DFT results

With r2SCAN, we obtain for ZnGe(PO4)2 (#12) (remark: without LO-TO splitting) a highest optical phonon frequency at Γ of 1201 cm^-1.
Calculations on Ca2Ge7O16 (#117) with HSE06 yield an ε_inf of 3.17, a refr. index of 1.78, an optical anisotropy Δn of 0.000, a below-bandgap Fresnel reflectance of 0.079 and an α_el of 30.2 Å³ per formula unit.
With r2SCAN and r2SCAN+rVV10, we obtain for Ag3Ga3SiSe8 (P-4) a static dielectric constant ε_0 of 9.7.
Calculations on Ba2ZnSnS5 (#36) (T = 300 K) with r2SCAN+rVV10 yield a phonon frequency below which 50% of the heat is carried for a grain size of 100 nm of 43 cm^-1 and a phonon frequency below which 90% of the heat is carried for a grain size of 100 nm of 108 cm^-1.
With HSE06 + SOC, we obtain for p-type carriers in BaZn3ScGaO7 (#186) a Seebeck coefficient at 900 K and a carrier concentration of 1e+18 cm⁻³ of 838 μV/K, a Seebeck coefficient at 900 K and a carrier concentration of 1e+19 cm⁻³ of 639 μV/K, a Seebeck coefficient at 900 K and a carrier concentration of 1e+20 cm⁻³ of 441 μV/K and a Seebeck coefficient at 900 K and a carrier concentration of 1e+21 cm⁻³ of 242 μV/K.
Calculations on Sr3Lu2O6 (#139) with r2SCAN (remark: has imaginary modes) yield an ε_inf of 3.68, a refr. index of 1.92, an optical anisotropy Δn of 0.031, a below-bandgap Fresnel reflectance of 0.099, an α_el of 20.3 Å³ per formula unit and a max. polar LO freq. of 704 cm^-1.
Calculations on MgZnNiTi3O9 (#143) (T = 600 K) with r2SCAN+U yield an a-axis κ_ph within one 100 nm crystallite of 2.9 W/(m K), a single-grain lattice thermal conductivity κ_l (b axis, 100 nm grain) of 2.9 W/(m K) and a phonon thermal conductivity in the c direction inside one 100 nm grain of 2.6 W/(m K).
Calculations on NaMnAs (P4/nmm) (at 300 K) with r2SCAN yield a median mean free path of heat carriers of 19 nm, a median group velocity of heat-carrying phonons of 2.2 km/s and a τ_median of heat-conducting phonons of 8.4 ps.
In experiments on NbO2 (P42/mnm), the formation enthalpy is -190.9 kcal/mol (tetragonal, TiO2 type, 298 K). With r2SCAN, we obtain for rutile NbO2 (#136) a formation enthalpy of -2.74 eV per atom.
With HSE06 + SOC, we obtain for p-type carriers in Ga2Te5 (#87) a highest power factor normalised by the relaxation time at room temperature of 33 ×10¹⁰ W/(m K² s), a highest power factor normalised by the relaxation time at 600 K of 58 ×10¹⁰ W/(m K² s) and a highest power factor normalised by the relaxation time at 900 K of 71 ×10¹⁰ W/(m K² s).
With r2SCAN, we obtain for Pr3Sb5O12 (#217) an average on-site harmonic force constant for praseodymium of 222 N/m, an average on-site harmonic force constant for antimony of 307 N/m and an average on-site harmonic force constant for oxygen of 173 N/m.
Calculations on TcH3C2O2Cl2 (#2) with r2SCAN+rVV10 yield an E_above_hull of 75 meV per atom, an E_coh per atom of 4.55 eV per atom and a crystal density of 2.83 g cm⁻³.